Compound  Space group  System  Theory  Remark  Defect formation energy [eV]
monoclinic MoPAs  C2/m, #12  neutral V_As, 36-atom cell, from the pure elements  r2SCAN  -  1.9
trigonal Cd7ZnSe5Te3  P3m1, #156  neutral V_Te (site 3 of 3), 48-atom cell, from the pure elements  HSE06  doubtful: it includes the strain energy of another functional's geometry  2.5
orthorhombic HfNb2B4  Immm, #71  neutral Hf_Nb, 35-atom cell, from the pure elements  PBEsol  -  0.0
tetragonal ordered ScIn0.8Ga0.2  P4/mmm, #123  neutral Sc_Ga, 40-atom cell, from the pure elements  PET-MAD-S 1.6 (machine-learned potential)  -  1.4
tetragonal SrScPt2Zn  I-4m2, #119  neutral O_i, 25-atom cell, from the pure elements  PBEsol  -  -3.0
K2Li2PbO4  C2/m  neutral F interstitial, 27-atom cell, from the pure elements  SCAN+rVV10  doubtful: it includes the strain energy of another functional's geometry  -1.0
triclinic GaAl2As2Sb  P1, #1  neutral Ga_As (site 2 of 4), 48-atom cell, from the pure elements  MACE-MPA-0 (machine-learned potential)  -  1.6
Co8Pt  I4/mmm  neutral Co vacancy (next to 11 Co and 1 Pt), 27-atom cell, Pt-rich  r2SCAN+rVV10  doubtful: it includes the strain energy of another functional's geometry  1.8
monoclinic GaAl5As3Sb3  Pm, #6  neutral Al_Sb (site 2 of 3), 48-atom cell, from the pure elements  PBEsol  -  2.5
tetragonal Ti3VC2N2  P4/mmm, #123  neutral Vac_Ti (next to 4 C and 2 N), 32-atom cell, from the pure elements  PBEsol  -  6.2
Sc2MoGa5  I4mm  neutral Mo-on-Ga antisite (10-fold site), 32-atom cell, from the pure elements  PET-OMat-S (machine-learned potential)  -  0.8
orthorhombic MgCd2Zn3Te6  Pmm2, #25  neutral V_Zn (site 3 of 3), 24-atom cell, from the pure elements  PET-OMat-S (machine-learned potential)  -  2.4